According to r²SCAN+rVV10, a (101)-oriented orthorhombic Ba₂BiSb₂ surface [Immm] (Bi-terminated, with Ba beneath) has a work function φ of 3.2 eV. At the r2SCAN level, a (110)-oriented tetragonal Ni₂CuAl₃ surface [P4/mmm] (Ni₂CuAl₃-terminated, with Ni₂CuAl₃ beneath) shows a work function φ of 4.8 eV. According to r2SCAN, the (001) surface of Y3Cu4Sn4 [Immm] (ending in half a plane of Y over YSn2) has a work function φ of 2.7 eV. At the r2SCAN level, a (0001)-oriented hexagonal UFe₃B₂ surface [P6/mmm] (terminated by a half-occupied layer of Fe, with UB₂ beneath) shows a work function φ of 3.8 eV.